Cd1 Ni5 (Cmmm, #65)
functional: PBEsol
bulk modulus: 189 GPa

N1 V4 (Pm-3m, #221)
functional: MACE-MPA-0 (machine-learned potential)
bulk modulus: 197 GPa

ordered W0.5Mo2.5Al (P-4m2, #115)
functional: EAM (force field)
bulk modulus: 228 GPa

Rb2SnSe2O8 (R-3m)
functional: HSE06
bulk modulus: 37 GPa